Computed values

crystal & system & functional & remark & result \\
\hline
gaseous Ir(CH2CHCH2)(SiH3)2(CO)2 & - & ωB97X-D3(BJ) & - & dipole moment 3.60 D \\
polar orthorhombic (Pca2_1) Hf0.5Zr0.5O2, La on 6.25% of cation sites, Ge on 3.12% of cation sites, compensating O vacancies on 1.56% of O sites & σ = 0, single SQS configuration, Zr15Hf14La2GeO63 & HSE06 hybrid DFT & not checked against measurements & calculated band gap (counting any defect levels) 5.00 eV \\
(Y, Sc)-codoped Pbcn HfO2 with 3.12% Y and 3.12% Sc on the cation sublattice and 1.56% compensating vacancies on the O sublattice & σ = 0, single SQS configuration, Hf30YScO63 & r2SCAN+rVV10 & - & mean Bader charge of Y 2.26 e; mean Bader charge of Hf 2.73 e; mean Bader charge of Sc 2.10 e; mean Bader charge of O -1.37 e \\
the gas-phase dissociation SeMe(SiH3)⁻ (in loosely held pieces) → Se(SiH3)⁻ + CH3 & - & ωB97M-V//ωB97X-D3(BJ) & not checked against measurements & dissociation energy at 0 K 0.05 eV \\